crystal  space group  system  functional  remark  highest thermodynamically stable charge state [e]  lowest thermodynamically stable charge state [e]
zinc-blende AlAs  F-43m  Cu on Al's site  DD-RSH-CAM  a further charge may be stable; this method missed its lab check  0.00  -2
monoclinic HfO2  P21/c  Al on Hf's site  r2SCAN with HSE06 band edges  this method missed its lab check  1  -1
2H-MoS2  -  N substituting for S  r2SCAN+rVV10 with HSE06 band edges  this method missed its lab check  0.00  -1
cristobalite-like GeSe2  I-42d  Br substituting for Se  hybrid DFT (HSE06)  a further charge may be stable; this method missed its lab check  1  -1